rev-vdW-DF2 run on trigonal SbBN2 (P-3m1, No. 164) finished: calculated smallest direct gap = 2.202 eV
SevenNet-l3i5 (machine-learned potential) run on rhombohedral RuCo3 (R-3m, No. 166), -2% biaxial strain in the (0001) plane finished: mean atomic volume = 11.6 Å^3/atom
DFT (PBEsol) run on stannite Cu2CdSiTe4 (I-42m, No. 121), +2.4% uniaxial strain along [110], other dimensions held finished: avg. NN distance rNN = 2.599 Å, shortest Si–X distance (X in the first shell) = 2.567 Å, maximum distance from Si to its first-shell neighbors = 2.575 Å
DFT (PBEsol) run on trigonal KAgBr2 (P-3m1, No. 164), -1.5% biaxial strain in the (0001) plane (remark: without LO-TO splitting) finished: highest optical phonon frequency at Γ = 152 cm^-1